DFT results

r2SCAN + transition-state theory run on O vacancy occupied by two H in amorphous In-Ga oxide with In:Ga = 1:2, site average (remark: a learned potential made the glass; not checked against measurements) finished: log10 k_hop(100 °C) in s⁻¹, minimum-E_a H migration between metal cations, defect charge 0 = 2.4, log10 k_hop(250 °C) in s⁻¹, minimum-E_a H migration between metal cations, defect charge 0 = 5.5, log10 k_hop(400 °C) in s⁻¹, minimum-E_a H migration between metal cations, defect charge 0 = 7.2
RPA+rSE@PBEsol//r2SCAN+rVV10 run on H2S adsorbate on dimerized Si0.5Ge0.5(100), 2×1 reconstruction, every dimer atom carrying exactly one H, molecular adsorption, coverage 0.82 nm⁻² (remark: not checked against measurements; one random arrangement of the alloy) finished: electronic adsorption energy ΔE_ads, exothermic negative = -0.24 eV
r2SCAN+rVV10 run on SiMe3(NMe2) adsorbed on bare InP(110), coverage 0.68 per nm², intact finished: q_ads (Bader, net) = 0.06 e, vacuum level shift upon adsorption = -0.86 eV
ωB97M-V//ωB97X-D3(BJ) run on the gas-phase dissociative electron attachment e⁻ + TaEtCl3 → TaCl3⁻ + C2H5 (remark: not checked against measurements; a ground state's spin is unsure) finished: thermodynamic energy threshold E_thr at 0 K = 1.38 eV